Calculated properties

| Compound | Symmetry | System | Method | Remark | Result | measured |
|---|---|---|---|---|---|---|
| (11-20)-oriented rhombohedral ordered CdS0.75Te0.25 surface | R-3m | film thickness 3.9 Å | r²SCAN | - | calculated electronic band gap 1.4 eV | - |
| tetragonal ThAgPO | P4/nmm | neutral missing thorium atom (v_Th), simulation box of 32 atoms | GGA-PBEsol | - | D(E) averaged from about 0.4 eV below to about 0.4 eV above E_F 0.364 states/eV per atom | - |
| hexagonal Hf2S (dihafnium sulfide) | P6_3/mmc | (10-10) surface, film thickness 11.7 Å | GGA-PBEsol | - | E_vac − E_F 4.0 eV | - |
| monoclinic Ti3SeS2 | Cm | hafnium-for-titanium substitution (Hf_Ti) (next to 3 S and 3 Se), 1 out of 18 | GGA-PBE | - | D(E) averaged from about 0.4 eV below to about 0.4 eV above E_F 0.325 states/eV per atom | - |
| E-phase TiNiSi | - | tin-for-silicon substitution (Sn_Si), 1 out of 8 | r²SCAN | doubtful: it includes the strain energy of another functional's geometry | substitution energy 2.0 eV | - |
| monoclinic Zn2Al5 | C2/m | gallium-for-zinc substitution (Ga_Zn), biaxially strained by +1.5% in the (001) plane ({311} in cubic notation), substituted fraction 1/10 | r²SCAN | - | D(E) averaged from about 0.4 eV below to about 0.4 eV above E_F 0.345 states/eV per atom | - |
| orthorhombic TiMo2Co2Si3 | Cmcm | - | SevenNet-l3i5 (machine-learned potential) | - | G_Hill 65.52 GPa; Hill-averaged Young's modulus 177.6 GPa; frequency of the highest optical mode at Γ in the computed cell 480.4 cm-1 | - |
| monoclinic ordered Ga0.375Al0.625As | Cm | - | r²SCAN | - | D_calc 4.289 g cm⁻³; average nearest-neighbor distance ⟨d_NN⟩ 2.455 angstrom; a-axis lattice constant 13.90 angstrom; unit-cell edge length b 8.024 angstrom; c-axis length 6.949 angstrom; conventional unit cell angle β 109.5 degrees | - |
| monoclinic GeSi2N4 | P2_1/m | - | PW91 | doubtful: it includes the strain energy of another functional's geometry | formation enthalpy -0.7 eV per atom | - |
| hexagonal TaMoC2 | P-6m2 | - | PET-OMAD-S (machine-learned potential) | - | formation enthalpy -0.3 eV per atom | - |
| α-Bi2Pd | C2/m | (110) surface, 8.2 Å film | r²SCAN | - | D(E) averaged from about 0.2 eV below to about 0.2 eV above E_F 0.440 states/eV per atom | - |
| (0 0 1)-oriented rocksalt zinc oxide surface | - | film thickness 12.8 Å | r²SCAN | - | electron affinity (EA) 3.9 eV | ZnO (P63mc): electron affinity 4.2 eV (approximate) |